First-principles data

| Formula | Space group | Theory | Superconducting critical temperature T_c from the isotropic Eliashberg equations [K] |
|---|---|---|---|
| Er3Ni2Ga4 | #174 | isotropic Eliashberg theory in PBEsol | 0.1 |
| NdPt2B | P6222 | isotropic Eliashberg theory in r2SCAN | 0.0 |
| Na2Mg5In3 | #139 | isotropic Eliashberg theory in r2SCAN | 0.0 |
| BaAgIn4 | #63 | isotropic Eliashberg theory in r2SCAN | 1.0 |
| CaPd4P2 | P42/mnm | isotropic Eliashberg theory in r2SCAN | 1.5 |
| Cu8Al | #139 | isotropic Eliashberg theory in r2SCAN | 0.0 |
| CaZr2Pd9 | P4/mmm | isotropic Eliashberg theory in r2SCAN | 0.0 |
| YAlC | #63 | isotropic Eliashberg theory in r2SCAN | 0.0 |